Task: estimate the DFT (PBEsol) result for Pd_5/TiN(111)-Ti (clean surface, Ti-terminated) (unreacted with the surface) (remark: the same calculation in r2SCAN+rVV10 missed its lab check; includes a change of the slab's own moment; a larger cell may hold a lower, longer shape; the slab's magnetism may be an artefact).
Answer: energy of the heaped or upright form less the flat-lying form 2.51 eV

Q: What does r2SCAN+rVV10 give for a 4-atom Al cluster on α-cristobalite SiO2(101) with 4.9 single silanols per nm² (unreacted with the surface) (remark: this method missed its lab check; may include a change of the surface itself; rests on an intact structure that is metastable against reacting with the surface; the flat form isn't level)?
A: The energy of the heaped or upright form less the flat-lying form is -0.09 eV.

Q: What does r2SCAN+rVV10 give for a 5-atom In cluster on graphene (unreacted with the surface) (remark: this method missed its lab check)?
A: The energy of the heaped or upright form less the flat-lying form is -0.03 eV.

Q: What does rev-vdW-DF2 give for an adsorbed Mo 5-mer on clean rutile-type TiO2(110) (unreacted with the surface) (remark: the same calculation in r2SCAN+rVV10 missed its lab check; depends on the slab's thickness; the flat form isn't level)?
A: The energy of the heaped or upright form less the flat-lying form is -1.57 eV.

Task: estimate the DFT (PBEsol) result for supported Ru_5 cluster on bare β-phase Mo2N(001) (unreacted with the surface) (remark: the same calculation in r2SCAN+rVV10 missed its lab check).
Answer: energy of the heaped or upright form less the flat-lying form 0.12 eV

Task: estimate the rev-vdW-DF2 result for Ta_3 supported on hydroxylated α-Al2O3 (0001) with 15.3 bridging OH/nm² (unreacted with the surface) (remark: the same calculation in r2SCAN+rVV10 missed its lab check; rests on an intact structure that is metastable against reacting with the surface).
Answer: energy of the heaped or upright form less the flat-lying form -0.42 eV

Q: What does DFT (PBEsol) give for a 2-atom Cu cluster on bare Si0.5Ge0.5(100), with buckled dimers (p(2×2)) (unreacted with the surface) (remark: the same calculation in r2SCAN+rVV10 missed its lab check; an atom lies within the surface)?
A: The energy of the heaped or upright form less the flat-lying form is -0.04 eV.

Q: What does DFT (PBEsol) give for Au5 cluster on W(110) (unreacted with the surface) (remark: the same calculation in r2SCAN+rVV10 missed its lab check)?
A: The energy of the heaped or upright form less the flat-lying form is 0.77 eV.